reaction Rh(MeCp)(chd)* + O* → Rh(cyclo[CH2CHCHCHCHCH])(MeCp)* + OH* on Rh(100), chd: 1,3-cyclohexadiene by harmonic transition-state theory on r2SCAN+rVV10//rev-vdW-DF2 (remark: the same calculation in rev-vdW-DF2 missed its lab check on barriers; an adsorbed state has a lower form, perhaps behind a barrier; a lower minimum lies just before the saddle) -> log10(k$_{f}$/s⁻¹) at 200 °C, per site at unit coverages 13.0, log10(k$_{f}$/s⁻¹) at 300 °C, per site at unit coverages 13.1, log10(k$_{f}$/s⁻¹) at 400 °C, per site at unit coverages 13.1
Ru in P6$_{3}$/mmc, cobalt as a solute on the (0001) face, (01$\bar{1}$9) vicinal surface, no reconstruction, A/B step alternation, avg. terrace width 10.5 Å, B step (close-packed edge, triangular microfacet), 1 Co per 8.1 Å of step length, Co terrace adatom (fcc site) by PBEsol -> height relative to the unrelaxed terrace 1.66 angstrom, shortest Co-Ru interatomic distance 2.34 angstrom
amorphous In-Ga-Zn oxide (In:Ga:Zn = 5:1:3), O atom (bonded to 1 In, 1 Ga and 2 Zn; 3.17 Å from the defect) at an O vacancy holding one H (charge -1; as H on metal; the missing O was bonded to 2 In and 2 Zn; nearest metals Zn at 1.7 Å, Zn at 2.0 Å, In at 2.3 Å, In at 2.4 Å and Ga at 3.5 Å) by HSE06 on r2SCAN geometries (remark: such values missed their lab check; a learned potential made the glass; it may ionize in a larger cell; metals trap two of the electrons, and in HSE06 such forms are almost never as stable as charge +1) -> ¹⁷O NMR quadrupolar coupling parameter C_Q -2.36 MHz
breakup of surface-bound SiBr$_{2}$I into an adsorbed SiBr$_{2}$ fragment and one iodine adatom on the scandium/silicon-terminated (010) face of ScSi (c the shortest axis, b the longest) by optB88-vdW//rev-vdW-DF2 (remark: not checked against measurements) -> reaction energy with each species adsorbed separately -1.35 eV
third transition state of the Y-O cleavage reaction in the aqueous etching of Y$_{2}$O$_{3}$ by H$_{3}$PO$_{4}$ (modeled with the YCl$_{2}$(H$_{2}$O)-OY(OH)$_{2}$(H$_{2}$O) cluster), 3 further explicit waters, etchant at 1 mol/L, a path on which the metal first binds the new group; at this point: H transfer by ωB97M-V/SMD//B3LYP-D4 -> WBI of the Y–O bond to the leaving group 0.27, IAO charge on the central Y atom 1.18 e, IAO charge q(O) of the leaving atom -0.74 e
gaseous MgCp(SiH3), name: (cyclopentadienyl)(silyl)magnesium by ωB97X-D3(BJ) -> zero point energy (ZPE) 2.964 eV
rock-salt SrO with 2 Ba for Sr in 16 formula units, one quasi-random cell, stress-free, space group Fmmm, pseudocubic axes a ≤ b ≤ c by PBEsol (remark: not checked against measurements) -> lattice constant a 5.174 angstrom, lattice parameter b 5.174 angstrom, unit-cell edge length c 5.175 angstrom, volume per f.u. 34.64 Å^3, maximum deviation from 90° of the angles between lattice vectors 0.1 °
beta-Ga$_{2}$O$_{3}$, interstitial H neighboring O-site N, oxygen site having 3 gallium neighbours, mean distance 1.87 Å, excess of spin-up over spin-down worth 1 μB at charge +1 and 0 μB at charge 0, charge 0 relaxed to a metastable form by HISS (remark: one charge is never the lowest (negative U); the host also self-traps holes; such barriers missed their lab check, and real ones can be far lower) -> classical barrier to hole trapping by the defect in charge state 0, from configuration-coordinate curves 1.10 eV, Marcus barrier height for hole trapping at the defect with charge 0 0.96 eV
Ge(111) terminated with one F per outermost Ge atom, etch step (*Ge)2GeF2 + Br2(g) → (*Ge)GeBrF2 + *GeBr (Br2 breaking the Ge-Ge back bond; once the site has reacted with 1 F2), simulation cell with a 1.25 nm² cross-section parallel to the surface by RPBE//r2SCAN+rVV10 (remark: not checked against measurements; a ligand bridges two atoms, which the equation doesn't show; an adsorbed atom starts beneath the surface; other bonds change too) -> ΔE from the separated reactants to the product -0.55 eV
bare Al(111), ordered monolayer of the phosphonic acid C6H7O3P (R-PO(OH)2 → RPO3* + H2, R = phenyl), 4.15 molecules per nm², 2 per cell by BEEF-vdW on rev-vdW-DF2 geometries (remark: not checked against measurements; a thicker slab binds a little more weakly) -> energy of reaction per attached molecule starting from the unfunctionalised substrate and the gas (negative if downhill) -3.27 eV
rutile TiO2 in P42/mnm, Mo on Ti's site, charge +2, atom: Ti with 6 O at 1.87 to 2.12 Å, 3.6 Å from the defect by r2SCAN ΔSCF (remark: such values missed their lab check, which had only other elements) -> ΔBE(Ti 2p) vs. defect-free bulk -0.07 eV, initial-state contribution to the Ti 2p core-level shift relative to the perfect crystal -0.11 eV, final-state contribution to the Ti 2p core-level shift relative to the perfect crystal 0.04 eV
interstitial H in amorphous In-Sn-Zn oxide (In:Sn:Zn = 4:1:1), mean over sites by HSE06 (relaxed in HSE06) (remark: a learned potential made the glass; not checked against measurements) -> lowest single-hop barrier for proton transfer to another O, charge +1 0.57 eV
GaN, Ga-site B neighboring N-site As, charge state +2, C1 symmetry by HSE06 at r2SCAN's lattice -> interatomic distance d_B–N from the defect B, averaged over 3 adjacent N atoms 1.535 angstrom
protonolysis reaction SiCl4(g) + (CH3)2NNH2(g) → SiCl3NHN(CH3)2(g) + HCl(g) by PBE0-D3(BJ)//ωB97X-D3(BJ) -> Δ$_{r}$H(298 K) 8.9 kJ mol⁻¹
InGaZnO$_{4}$ (amorphous), Zn atom (neighbours O at 1.83, 1.86 and 1.91 Å; nearest metal Ga at 2.94 Å; 2.4 Å from the defect) at an O vacancy (charge +2; the missing O was bonded to 4 Zn; nearest metals Zn at 2.3 Å, Zn at 2.4 Å, Zn at 2.4 Å, Zn at 3.3 Å and Zn at 3.4 Å) by LAK ΔSCF on r2SCAN geometries (remark: not checked against measurements; a learned potential made the glass; without the cell's charged background, about 0.2 eV higher per unit of positive charge) -> core-electron binding energy shift ΔCEBE of Zn 2p from the Zn mean in the defect-free film 0.40 eV
HF attack on a Si(OH)$_{2}$F-OSi(OH)$_{3}$ cluster representing SiO$_{2}$ with Si–O bond rupture in aqueous medium, microsolvated with 1 extra H2O, 1 mol·L⁻¹ etchant, associative (via adduct) by r2SCAN-D4/SMD//B3LYP-D4 (remark: this method missed its lab check) -> Gibbs energy of activation at 25 °C taken as the largest increase from the reactants or any preceding minimum 45.5 kJ mol⁻¹, log10(k$_{Eyring}$/s⁻¹) per bond at 25 °C with 1 mol/L etchant 4.8